## H3O⁺-assisted hydrolysis of the Ge–N bond of Ge(OH)3-NH2 (a model cluster for the oxidized germanium nitride surface) in water, 3 further explicit waters, etchant at 1 mol/L, associative path
PBE0-D3(BJ)/SMD//B3LYP-D4 results
remark: this method missed its lab check; the change with temperature is unreliable
log10 of the reaction rate per bond in 1/s from the Eyring equation at 80 °C with 1 M etchant: 6.7
log10 of the reaction rate per bond in 1/s from the Eyring equation at 160 °C with 1 M etchant: 7.3

## splitting of Si(OSiH3)3-SiH3 (a cluster standing in for silicon buried under its native oxide film) at its Si-Si bond by HF2⁻ dissolved in water, 3 further explicit waters, etchant at 1 mol/L, associative path
PBE0-D3(BJ)/SMD//B3LYP-D4 results
remark: this method missed its lab check; the change with temperature is unreliable; B3LYP-D4 and ωB97M-V disagree, so the saddle may be misplaced
log10 of the reaction rate per bond in 1/s from the Eyring equation at 80 °C with 1 M etchant: -1.1

## the aqueous cleavage of the Ga-P bond of Ga(OH)2(H2O)-PH2 (a cluster model of GaP) by acid hydrolysis with H3O⁺, 1 further explicit water, etchant at 1 mol/L, hydrolysis
LC-ωPBE-D3(BJ)/SMD//B3LYP-D4 results
remark: this method missed its lab check; the change with temperature is unreliable; the metal has fewer neighbors than in many solids, so may react far more easily than its film; the metal may hold too few waters; with so few waters the separated reactants lie too high, so the etchant seems too reactive; ωB97M-V's barriers on metals are below measured ones
log10 of the reaction rate per bond in 1/s from the Eyring equation at 80 °C with 1 M etchant: 5.7
log10 of the reaction rate per bond in 1/s from the Eyring equation at 160 °C with 1 M etchant: 6.8

## aqueous reaction Si(OSiH3)2(OH)-NHSiH3 + H2O (Si-N bond cleavage, silicon oxynitride cluster model), 3 further explicit waters, in pure water, associative path
LC-ωPBE-D3(BJ)/SMD//B3LYP-D4 results
remark: this method missed its lab check; the change with temperature is unreliable; ωB97M-V's Si-N barriers are far below those from measured etch rates
decadic logarithm of the Eyring–Polanyi rate per bond in s⁻¹ at 80 °C in neat water: -0.8
decadic logarithm of the Eyring–Polanyi rate per bond in s⁻¹ at 160 °C in neat water: -0.2

## Si-Si bond oxidation by peracetic acid in water (Si cluster model Si(SiH3)3-SiH3), 3 further explicit waters, etchant at 1 mol/L, one-step oxidation
LC-ωPBE-D3(BJ)/SMD//B3LYP-D4 results
remark: this method missed its lab check; the change with temperature is unreliable
log10 of the reaction rate per bond in 1/s from the Eyring equation at 80 °C with 1 M etchant: -7.4

## the aqueous oxidation of the Si-Si bond of Si(SiH3)2(OH)-SiH3 (a cluster model of silicon) by Cl2, 3 further explicit waters, etchant at 1 mol/L, one-step oxidation
r2SCAN-D4/SMD//B3LYP-D4 results
remark: this method missed its lab check; the change with temperature is unreliable
log10 of the reaction rate per bond in 1/s from the Eyring equation at 80 °C with 1 M etchant: 5.5

## aqueous oxidation of the Si-H bond of Si(OSiH3)3-H (a cluster model of silicon's native oxide) by H2O2, 3 further explicit waters, etchant at 1 mol/L, multistep oxidation
LC-ωPBE-D3(BJ)/SMD//B3LYP-D4 results
remark: this method missed its lab check; the change with temperature is unreliable
log10 of the reaction rate per bond in 1/s from the Eyring equation at 80 °C with 1 M etchant: -10.1

## aqueous cleavage of the Ge-N bond of Ge(OH)3-NHGeH3 (a cluster model of germanium oxynitride) by OH⁻, 3 further explicit waters, etchant at 1 mol/L, associative path
LC-ωPBE-D3(BJ)/SMD//B3LYP-D4 results
remark: this method missed its lab check; the change with temperature is unreliable
log10 of the reaction rate per bond in 1/s from the Eyring equation at 80 °C with 1 M etchant: 5.4

## aqueous cleavage of the Si-O bond of C6H18O3Si3 (SMILES C[Si]1(C)O[Si](C)(C)[O:2][Si:1](C)(C)O1, between its mapped atoms) by OH⁻, 3 further explicit waters, etchant at 1 mol/L, associative path
LC-ωPBE-D3(BJ)/SMD//B3LYP-D4 results
remark: this method missed its lab check; the change with temperature is unreliable
log10 of the reaction rate per bond in 1/s from the Eyring equation at 80 °C with 1 M etchant: 0.4

## Ge-Ge bond oxidation by HO2⁻ in water (Ge cluster model Ge(GeH3)2F-GeH3), 3 further explicit waters, etchant at 1 mol/L, multistep oxidation
r2SCAN-D4/SMD//B3LYP-D4 results
remark: this method missed its lab check; the change with temperature is unreliable; ωB97M-V's barriers for Ge and SiGe are far above those from measured etch rates
log10 of the reaction rate per bond in 1/s from the Eyring equation at 80 °C with 1 M etchant: 7.2

## wet-etch step in which aqueous F⁻ breaks the Ga-O bond of the Ga2O3 cluster model Ga(OH)F(H2O)-OGa(OH)2(H2O), 3 further explicit waters, etchant at 1 mol/L, a path on which the metal first binds the new group
PBE0-D3(BJ)/SMD//B3LYP-D4 results
remark: this method missed its lab check; the change with temperature is unreliable; the metal has fewer neighbors than in many solids, so may react far more easily than its film; the metal may hold too few waters; ωB97M-V's barriers on metals are below measured ones; forms with a further bridge, which can be much lower, were left out
log10 of the reaction rate per bond in 1/s from the Eyring equation at 80 °C with 1 M etchant: 9.8

## the aqueous cleavage of the Si-H bond of Si(OSiH3)2(SiH3)-H (a cluster model of silicon's native oxide) by water, 3 further explicit waters, in pure water, associative path
LC-ωPBE-D3(BJ)/SMD//B3LYP-D4 results
remark: this method missed its lab check; the change with temperature is unreliable
decadic logarithm of the Eyring–Polanyi rate per bond in s⁻¹ at 80 °C in neat water: -2.8
decadic logarithm of the Eyring–Polanyi rate per bond in s⁻¹ at 160 °C in neat water: -1.7

## aqueous oxidation of the Si-H bond of SiH-H on an edge of a ten-atom cage cut from silicon and capped with H, as on a (100) face (a cluster model of silicon) by H2O2, 3 further explicit waters, etchant at 1 mol/L, multistep oxidation
r2SCAN-D4/SMD//B3LYP-D4 results
remark: this method missed its lab check; the change with temperature is unreliable
log10 of the reaction rate per bond in 1/s from the Eyring equation at 80 °C with 1 M etchant: -2.6

## the aqueous cleavage of the Si-O bond of Si(OSiH3)3-OH (a cluster model of SiO2) by F⁻, 3 further explicit waters, etchant at 1 mol/L, associative path
DLPNO-CCSD(T)/CBS//B3LYP-D4 plus ωB97M-V/SMD solvation results
remark: this method missed its lab check; the change with temperature is unreliable
log10 of the reaction rate per bond in 1/s from the Eyring equation at 80 °C with 1 M etchant: -3.4

## HF2⁻-induced splitting of Si(OSiH3)(OH)2-OSiH3 (SiO2 model cluster) at its Si–O bond under aqueous conditions, 3 further explicit waters, etchant at 1 mol/L, associative path
PBE0-D3(BJ)/SMD//B3LYP-D4 results
remark: this method missed its lab check; the change with temperature is unreliable
log10 of the reaction rate per bond in 1/s from the Eyring equation at 80 °C with 1 M etchant: 3.4

## OH⁻-induced splitting of Ga(OH)2(H2O)-PH2 (GaP model cluster) at its Ga–P bond under aqueous conditions, 1 further explicit water, etchant at 1 mol/L, hydrolysis
LC-ωPBE-D3(BJ)/SMD//B3LYP-D4 results
remark: this method missed its lab check; the change with temperature is unreliable; the metal has fewer neighbors than in many solids, so may react far more easily than its film; the metal may hold too few waters; with so few waters the separated reactants lie too high, so the etchant seems too reactive; ωB97M-V's barriers on metals are below measured ones
log10 of the reaction rate per bond in 1/s from the Eyring equation at 80 °C with 1 M etchant: -3.1

## HF-induced splitting of Sn(OH)3-OSn(OH)3 (SnO2 model cluster) at its Sn–O bond under aqueous conditions, 3 further explicit waters, etchant at 1 mol/L, a path on which the metal first binds the new group
ωB97M-V/C-PCM//B3LYP-D4 results
remark: this method missed its lab check; the change with temperature is unreliable; the metal has fewer neighbors than in many solids, so may react far more easily than its film; the metal may hold too few waters; ωB97M-V's barriers on metals are below measured ones; forms with a further bridge, which can be much lower, were left out
log10 of the reaction rate per bond in 1/s from the Eyring equation at 80 °C with 1 M etchant: 6.2

## aqueous cleavage of the Si-O bond of Si(OH)3-OAl(OH)3⁻ (a cluster model of a silicate of Al) by OH⁻, 3 further explicit waters, etchant at 1 mol/L, associative path
PBE0-D3(BJ)/SMD//B3LYP-D4 results
remark: this method missed its lab check; the change with temperature is unreliable; continuum solvation is poor at so high a charge; the metal has fewer neighbors than in many solids, so may react far more easily than its film; the metal may hold too few waters; forms with a further bridge, which can be much lower, were left out
log10 of the reaction rate per bond in 1/s from the Eyring equation at 80 °C with 1 M etchant: -0.5

## the aqueous oxidation of the Ge-Si bond of Ge(OSiH3)(SiH3)2-SiH3 (a cluster model of SiGe under its native oxide) by H2O2, 3 further explicit waters, etchant at 1 mol/L, multistep oxidation
LC-ωPBE-D3(BJ)/SMD//B3LYP-D4 results
remark: this method missed its lab check; the change with temperature is unreliable; ωB97M-V's barriers for Ge and SiGe are far above those from measured etch rates
log10 of the reaction rate per bond in 1/s from the Eyring equation at 80 °C with 1 M etchant: -7.7

## wet-etch step in which aqueous OH⁻ cleaves the Ge-H bond of the Ge cluster model Ge(GeH3)(OH)2-H, 3 further explicit waters, etchant at 1 mol/L, associative path
r2SCAN-D4/SMD//B3LYP-D4 results
remark: this method missed its lab check; the change with temperature is unreliable; ωB97M-V's barriers for Ge and SiGe are far above those from measured etch rates
log10 of the reaction rate per bond in 1/s from the Eyring equation at 80 °C with 1 M etchant: -1.4

## bond-cleaving attack of F⁻ in water on the Ti–N bond of Ti(OH)3-NH2 (a model cluster for an oxidized Ti nitride surface), 3 further explicit waters, etchant at 1 mol/L, a path on which the metal first binds the new group
PBE0-D3(BJ)/SMD//B3LYP-D4 results
remark: this method missed its lab check; the change with temperature is unreliable; the metal has fewer neighbors than in many solids, so may react far more easily than its film; the metal may hold too few waters; ωB97M-V's barriers on metals are below measured ones
log10 of the reaction rate per bond in 1/s from the Eyring equation at 80 °C with 1 M etchant: 7.4

## aqueous oxidation of the Ge-H bond of GeH(GeH3)2-H (a cluster model of germanium) by H2O2 with NH3, 3 further explicit waters, etchant at 1 mol/L, its parts already together, one-step oxidation
ωB97M-V/C-PCM//B3LYP-D4 results
remark: this method missed its lab check; the change with temperature is unreliable; B3LYP-D4 and ωB97M-V disagree, so the saddle may be misplaced; probably too high, as this functional overestimates saddles with a long O-O bond; ωB97M-V's barriers for Ge and SiGe are far above those from measured etch rates
log10 of the per-bond transition state theory rate in s⁻¹ at 80 °C with 1 M preformed etchant complex: -14.8

## reaction of H3PO4 with the aluminum silicate model compound Al(OH)2(H2O)-OSi(OH)3 to break the Al–O bond under aqueous conditions, 3 further explicit waters, etchant at 1 mol/L, a path on which the metal first binds the new group
PBE0-D3(BJ)/SMD//B3LYP-D4 results
remark: this method missed its lab check; the change with temperature is unreliable; the metal has fewer neighbors than in many solids, so may react far more easily than its film; the metal may hold too few waters; ωB97M-V's barriers on metals are below measured ones; forms with a further bridge, which can be much lower, were left out
log10 of the reaction rate per bond in 1/s from the Eyring equation at 80 °C with 1 M etchant: 7.5
log10 of the reaction rate per bond in 1/s from the Eyring equation at 160 °C with 1 M etchant: 8.4

## OH⁻-induced splitting of Si(OH)2F-OSi(OH)3 (SiO2 model cluster) at its Si–O bond under aqueous conditions, 6 further explicit waters, etchant at 1 mol/L, associative path
PBE0-D3(BJ)/SMD//B3LYP-D4 results
remark: this method missed its lab check; the change with temperature is unreliable
log10 of the reaction rate per bond in 1/s from the Eyring equation at 80 °C with 1 M etchant: 5.5

## the aqueous cleavage of the Si-O bond of SiH3-OH by HF with H3O⁺, 3 further explicit waters, etchant at 1 mol/L, its parts already together, associative path
DLPNO-CCSD(T)/CBS//B3LYP-D4 plus ωB97M-V/SMD solvation results
remark: this method missed its lab check; the change with temperature is unreliable
log10 of the per-bond transition state theory rate in s⁻¹ at 80 °C with 1 M preformed etchant complex: 3.9

## aqueous cleavage of the Si-O bond of Si(OH)2-O in the ring Si(OH)2O(Si(OH)2O) (a cluster model of strained SiO2) by OH⁻, 3 further explicit waters, etchant at 1 mol/L, associative path
LC-ωPBE-D3(BJ)/SMD//B3LYP-D4 results
remark: this method missed its lab check; the change with temperature is unreliable
log10 of the reaction rate per bond in 1/s from the Eyring equation at 80 °C with 1 M etchant: 7.0

## the aqueous cleavage of the Ge-O bond of Ge(OH)2F-OSiH3 (a cluster model of SiGe's oxide) by OH⁻, 3 further explicit waters, etchant at 1 mol/L, associative path
PBE0-D3(BJ)/SMD//B3LYP-D4 results
remark: this method missed its lab check; the change with temperature is unreliable
log10 of the reaction rate per bond in 1/s from the Eyring equation at 80 °C with 1 M etchant: 6.3

## Ga-O bond breaking by H2O in the water-solvated Ga(OH)2(H2O)-OGa(OH)2(H2O) cluster model of Ga2O3, 3 further explicit waters, in pure water, hydrolysis
r2SCAN-D4/SMD//B3LYP-D4 results
remark: this method missed its lab check; the change with temperature is unreliable; the metal has fewer neighbors than in many solids, so may react far more easily than its film; the metal may hold too few waters; ωB97M-V's barriers on metals are below measured ones; forms with a further bridge, which can be much lower, were left out
decadic logarithm of the Eyring–Polanyi rate per bond in s⁻¹ at 80 °C in neat water: 8.1
decadic logarithm of the Eyring–Polanyi rate per bond in s⁻¹ at 160 °C in neat water: 7.8

## oxidation of the Si–H bond in the SiGe cluster model SiH(GeH3)2–H by H2O2 in aqueous solution, 3 further explicit waters, etchant at 1 mol/L, multistep oxidation
PBE0-D3(BJ)/SMD//B3LYP-D4 results
remark: this method missed its lab check; the change with temperature is unreliable
log10 of the reaction rate per bond in 1/s from the Eyring equation at 80 °C with 1 M etchant: -8.0

## aqueous cleavage of the Si-O bond of Si(CH2Cl)(OH)2-OSiH3 (a cluster model of a low-k film or a silane's monolayer) by H3PO4, 3 further explicit waters, etchant at 1 mol/L, associative path
ωB97M-V/C-PCM//B3LYP-D4 results
remark: this method missed its lab check; the change with temperature is unreliable
log10 of the reaction rate per bond in 1/s from the Eyring equation at 80 °C with 1 M etchant: -1.2
log10 of the reaction rate per bond in 1/s from the Eyring equation at 160 °C with 1 M etchant: -0.8

## Ge-Sn bond breaking by H2O in the water-solvated Ge(OH)3-SnH3 cluster model of GeSn, 3 further explicit waters, in pure water, associative path
LC-ωPBE-D3(BJ)/SMD//B3LYP-D4 results
remark: this method missed its lab check; the change with temperature is unreliable
decadic logarithm of the Eyring–Polanyi rate per bond in s⁻¹ at 80 °C in neat water: -9.5
decadic logarithm of the Eyring–Polanyi rate per bond in s⁻¹ at 160 °C in neat water: -7.2

## Ti-O bond breaking by H2O in the water-solvated Ti(OH)3-OTi(OH)3 cluster model of TiO2, 3 further explicit waters, in pure water, hydrolysis
PBE0-D3(BJ)/SMD//B3LYP-D4 results
remark: this method missed its lab check; the change with temperature is unreliable; the metal has fewer neighbors than in many solids, so may react far more easily than its film; the metal may hold too few waters; ωB97M-V's barriers on metals are below measured ones; forms with a further bridge, which can be much lower, were left out
decadic logarithm of the Eyring–Polanyi rate per bond in s⁻¹ at 80 °C in neat water: 5.0
decadic logarithm of the Eyring–Polanyi rate per bond in s⁻¹ at 160 °C in neat water: 4.6